Computed values

With r2SCAN, we obtain for Sr6CaSn3N2 (Cmmm) a bandgap calculated with spin–orbit coupling (SOC) of 0.00 eV. Calculations on orthorhombic PbMgCa (Pnma, no. 62) with HSE06 yield a bandgap calculated with spin–orbit coupling (SOC) of 0.00 eV. With HSE06, we obtain for rhombohedral Bi2AgTeS3 (R-3m, no. 166) a bandgap calculated with spin–orbit coupling (SOC) of 0.00 eV. Calculations on trigonal AlPbTeO6 (P-31c, no. 163) with HSE06 yield a bandgap calculated with spin–orbit coupling (SOC) of 0.00 eV.